First-principles data

bare InAs(110) surface, surface In atom (bonded to 3 As, and to N of the adsorbate; 0.2 Å below the adsorbate-free surface's top heavy atom) beside the adsorbed product of the step NH3 → NH2* + H* (NH3 dissociates at a bond to H), surface coverage 0.64 nm⁻² / HSE06 ΔSCF on r2SCAN+rVV10 geometries (remark: its lab check passed, but had no case like this; the product may have lower forms) / In 3d5/2 chemical shift referenced to the substrate's own In 3d5/2 line: -0.29 eV
hydroxylated bixbyite In2O3(111), with 3.4 bridging OH per nm², surface In atom (bonded to 5 O, and to N of the adsorbate; 1.1 Å below the adsorbate-free surface's top heavy atom; one of 2 alike) beside the adsorbed product of the step O-H* + Sn(NMe2)4 → O-Sn(NMe2)3* + HNMe2, coverage 0.56 per nm² / HSE06 ΔSCF on r2SCAN+rVV10 geometries (remark: its lab check passed, but had no case like this; the product may have lower forms) / In 3d5/2 chemical shift referenced to the substrate's own In 3d5/2 line: -0.08 eV